Computed values

- polar orthorhombic HfO2 [#29], nearest-neighbor F_O–Al_Hf pair, charge -1, spin 1/2, on the O site with 3 Hf at a mean 2.10 Å, about C1 symmetry, nucleus: Al with 5 O at 1.89 to 2.00 Å and 1 F at 1.94 Å, part of the defect, 3.94 Å from the atom with the most spin: DFT-HSE06 (remark: this charge is never the stable one; the electron may be partly the host's own; the isotropic part lacks core polarization) smallest-magnitude principal value of the ²⁷Al hyperfine tensor -0.83 MHz, intermediate-magnitude principal value of the ²⁷Al hyperfine tensor -0.87 MHz, largest-magnitude principal component of A(²⁷Al) -1.89 MHz